r²SCAN+rVV10 run on Sn2GeBr6 [P-3m1, #164] finished: theoretical Eg^dir (with SOC) = 1.89 eV
r²SCAN+rVV10 run on Pb2CdO2BrCl [Cm] finished: theoretical Eg^dir (with SOC) = 2.62 eV